First-principles data

Compound, Case, Method, Remark, "Energy of the transition state less that on the clean surface, both relative to the gas [eV]"
CH3CH2I* dissociating to CH2CH2I* + H* on Ru(0001) at 1.9 chd/nm², "1.59 nm² cell, chd: 1,3-cyclohexadiene", RPBE//rev-vdW-DF2, "only an estimate, as no saddle converged; a reactant or product has no intact minimum; the clean surface's cell may differ in width; the clean surface's value is doubtful; further bonds break past the saddle", 1.56
surface step HCOOH* → HCO* + OH* on Rh (211) precovered by 1.7 (EtCp) per nm², surface cell area 1.78 nm², optB88-vdW//rev-vdW-DF2, the same calculation in rev-vdW-DF2 missed its lab check on clean surfaces' barriers; the clean surface's cell may differ in width, -0.10